Calculated properties

Y$_{6}$PTe$_{3}$Se$_{2}$ (C2/m, monoclinic) / r2SCAN+rVV10 / optical absorption per unit volume of a small spherical particle in water between 400 and 700 nm 23 μm²/μm³ / optical absorption per unit volume of a small spherical particle in water between 700 and 1350 nm 11 μm²/μm³
Ir$_{2}$NiV$_{3}$ (Cmmm, orthorhombic) / DFT-r2SCAN / optical absorption per unit volume of a small spherical particle in water between 400 and 700 nm 8.1 μm²/μm³ / optical absorption per unit volume of a small spherical particle in water between 700 and 1350 nm 3.8 μm²/μm³